tetragonal Cd2GeSiP4 [I-4] by r²SCAN -> D_calc 4.27 g/cm3, energy above the convex hull of competing phases 0 meV per atom, cohesive energy Ec 3.26 eV/atom
Ba4Y2Fe2O11 [Pmc21] by r²SCAN -> D_calc 5.66 g/cm3, energy above the convex hull of competing phases 3 meV per atom, cohesive energy Ec 5.81 eV/atom